Relaxed structures from a DFT study of a free-standing (001) film of 6 cation layers cut from polar orthorhombic (Pca21) Hf0.5Zr0.5O2; polar axis c, Hf and Zr in alternate planes, 1×2 cell, with 3 × (OH⁻ added on the positive face and H⁺ added on the negative face) per 53 Å² cell

They can include metastable forms, forms that only their symmetry keeps from distorting, and reference structures, such as a clean host or a free molecule. Many lattices were held, and may come from another functional. Learned potentials proposed many of the starting structures, and made any amorphous part.

A film (6 H, 12 Hf, 51 O and 12 Zr atoms), relaxed in r2SCAN+rVV10:
81
Lattice="5.0381 0 0 -0.0032 10.4978 0 0 0 30.3" pbc="T T F"
H 2.11 7.269 6.998
O 2.844 6.685 7.244
H 3.933 10.167 7.398
O 3.399 3.803 7.477
H 4.708 5.249 7.548
O 3.194 9.532 7.511
O 0.19 0.888 7.997
O 0.211 5.879 8.062
O 0.816 8.484 8.363
Hf 2.164 5.035 8.469
Zr 4.311 2.539 8.745
Zr 4.061 7.751 8.666
Hf 1.619 10.247 8.751
O 1.014 3.465 9.017
O 2.771 1.273 9.685
O 2.663 6.492 9.858
O 3.287 4.048 10.015
O 3.099 9.119 10.009
O 4.965 7.132 10.616
O 0.708 9.909 10.669
O 4.944 1.987 10.817
Zr 1.742 2.858 11.011
Zr 1.643 8.042 11.146
Hf 3.932 0.211 11.25
Hf 4.019 5.467 11.366
O 0.809 4.596 11.55
O 2.426 1.353 12.346
O 2.57 6.643 12.43
O 3.035 3.908 12.529
O 2.92 9.277 12.502
O 0.536 8.521 13.105
O 4.774 0.711 13.164
O 4.756 5.934 13.373
Hf 1.551 5.073 13.582
Hf 1.467 10.307 13.666
Zr 3.815 2.441 13.841
Zr 3.813 7.744 13.829
O 0.614 3.305 14.027
O 2.367 1.233 14.927
O 2.225 6.514 14.976
O 2.704 9.147 15.026
O 2.839 4.013 15.06
O 0.298 9.834 15.602
O 4.565 7.171 15.764
O 4.54 1.962 15.875
Zr 1.331 2.821 16.105
Zr 1.296 8.059 16.234
Hf 3.593 0.161 16.322
Hf 3.588 5.452 16.414
O 0.401 4.599 16.574
O 2.021 1.346 17.474
O 2.198 6.634 17.542
O 2.548 9.266 17.549
O 2.639 3.896 17.607
O 0.164 8.539 18.139
O 4.375 0.699 18.234
O 4.375 5.923 18.453
Hf 1.153 5.064 18.643
Hf 1.081 10.331 18.716
Zr 3.518 7.736 18.932
Zr 3.405 2.408 18.955
O 0.188 3.304 19.084
O 1.934 1.209 20.028
O 2.313 9.153 20.014
O 1.839 6.513 20.073
O 2.398 3.991 20.151
O 4.899 9.741 20.68
O 4.221 7.183 20.92
O 4.214 1.841 20.97
Zr 0.872 2.895 21.233
Zr 1.046 8.113 21.302
Hf 3.107 0.088 21.351
Hf 3.131 5.444 21.444
O 4.858 4.547 21.628
O 1.906 1.523 22.542
O 2.168 9.288 22.532
O 1.984 6.712 22.747
O 2.169 4.089 22.763
H 2.335 2.119 23.169
H 1.584 4.633 23.302
H 2.417 7.413 23.258

A film (6 H, 12 Hf, 51 O and 12 Zr atoms), relaxed in r2SCAN+rVV10:
81
Lattice="5.0381 0 0 -0.0032 10.4978 0 0 0 30.6" pbc="T T F"
H 1.308 6.754 6.996
H 2.89 9.952 7.271
O 2.246 9.291 7.569
H 1.114 2.202 7.725
O 1.791 6.321 7.708
O 1.855 1.568 7.805
O 4.934 3.525 8.358
O 4.295 0.66 8.626
O 4.962 8.511 8.734
Zr 3.137 7.803 8.872
Zr 3.437 2.36 9.031
Hf 0.978 10.294 9.022
Hf 0.737 5.158 9.166
O 4.007 5.999 9.311
O 2.28 3.932 10.026
O 2.462 9.183 10.225
O 1.968 1.239 10.322
O 1.798 6.671 10.292
O 4.314 2.055 11.014
O 0.123 9.866 11.021
O 0.095 4.633 11.138
Hf 3.27 5.48 11.321
Hf 3.404 0.208 11.515
Zr 1.114 2.814 11.567
Zr 1.01 8.108 11.637
O 4.212 7.238 11.799
O 2.619 4.01 12.674
O 2.128 1.392 12.837
O 1.999 6.512 12.818
O 2.473 9.297 12.752
O 4.519 0.663 13.451
O 0.296 3.348 13.515
O 0.303 8.552 13.688
Zr 3.501 7.707 13.893
Zr 3.585 2.46 13.999
Hf 1.243 10.363 14.142
Hf 1.235 5.082 14.162
O 4.433 5.922 14.319
O 2.662 3.902 15.259
O 2.795 9.181 15.275
O 2.306 1.271 15.357
O 2.198 6.62 15.355
O 4.688 2 15.977
O 0.43 9.837 16.039
O 0.473 4.607 16.19
Hf 3.68 5.449 16.404
Hf 3.726 0.221 16.557
Zr 1.417 2.806 16.663
Zr 1.419 8.101 16.687
O 4.603 7.232 16.833
O 3.016 4.018 17.807
O 2.827 9.308 17.811
O 2.489 1.396 17.896
O 2.39 6.517 17.903
O 4.887 0.697 18.477
O 0.676 3.358 18.619
O 0.657 8.583 18.698
Zr 3.894 7.699 18.925
Zr 3.948 2.483 19.074
Hf 1.553 10.366 19.215
Hf 1.659 5.08 19.285
O 4.878 5.97 19.413
O 3.151 9.19 20.298
O 2.668 1.283 20.4
O 3.084 3.894 20.358
O 2.659 6.625 20.467
O 0.743 9.827 21.126
O 0.052 1.92 21.182
O 0.823 4.518 21.27
Hf 3.972 0.129 21.598
Hf 4.152 5.583 21.555
Zr 1.84 2.791 21.672
Zr 1.94 8.13 21.804
O 0.219 7.173 21.999
O 3.229 4.151 22.841
O 3.086 9.413 22.898
O 2.753 1.459 23.019
O 2.947 6.705 23.086
H 2.409 0.702 23.514
H 3.563 7.291 23.544
H 2.9 4.64 23.604
